Computed values

Calculations on WMoO6 in R3m (-1% equibiaxial strain in (0001)) with GGA-PBEsol yield a conduction-band effective mass of 0.77 m_0.

Calculations on Pb3Ti2SnO9 in Cm with GGA-PBEsol yield a conduction-band effective mass of 1.34 m_0.

Calculations on Ca6SO2Br6 in P-31m with HSE06+D3(BJ) yield a conduction-band effective mass of 0.72 m_0.

Calculations on Cd4ZnS4Te in Imm2 with TASK yield a conduction-band effective mass of 0.20 m_0.